{"formula": "Al₂O₃ on In₀.₅Ga₀.₅As(001) (As-term.)", "case": "As dangling bond (backed by one Al, one Ga and one In) with added F (charge -2; 0.1 Å into the In0.5Ga0.5As from the interface; nearest its centre are Al at 1.4 Å, As at 1.7 Å and F at 1.7 Å) in a stack", "xc": "PBEsol on HSE06 geometries", "remark": "atoms' shifts narrowly missed their lab check; one small model of the interface; the alloy is an ordered stand-in; the passivant doesn't stay bonded at the defect; the defect has rebonded away from its first site", "defect-induced initial-state Al 2p core-level shift for one atom 4.1 Å from the defect center [eV]": -0.56, "defect-induced initial-state In 3d core-level shift for one atom 4.1 Å from the defect center [eV]": -0.27, "defect-induced initial-state As 3d core-level shift for one atom 4.2 Å from the defect center [eV]": -0.30, "defect-induced initial-state Al 2p core-level shift for one atom 4.4 Å from the defect center [eV]": -0.35, "defect-induced initial-state O 1s core-level shift for one atom 4.4 Å from the defect center [eV]": -0.29, "defect-induced initial-state O 1s core-level shift for one atom 4.5 Å from the defect center [eV]": -0.54}
{"formula": "HfO₂ on Al₂O₃ (both amorphous)", "case": "O vacancy (charge +2; 5.1 Å into the amorphous Al2O3 from the interface; nearest its centre are O at 1.5 Å, Al at 1.9 Å and Al at 2.1 Å) in a stack", "xc": "PBEsol on HSE06 geometries", "remark": "atoms' shifts narrowly missed their lab check; one small model of the interface; includes a wider rearrangement of the stack", "defect-induced initial-state Al 2p core-level shift for one atom 3.3 Å from the defect center [eV]": 0.65, "defect-induced initial-state O 1s core-level shift for one atom 3.4 Å from the defect center [eV]": 1.39, "initial-state Al 2p core-level shift (CLS) in binding energy due to the defect for a single atom at 3.5 Å from its centre (lower in value of 2 inequivalent sites there) [eV]": 0.87, "defect-induced Al 2p core-level binding energy shift (initial-state approximation, single atom at 3.5 Å from the defect centre, higher-valued of 2 groups there) [eV]": 1.30, "defect-induced initial-state O 1s core-level shift for one atom 3.5 Å from the defect center [eV]": 1.11}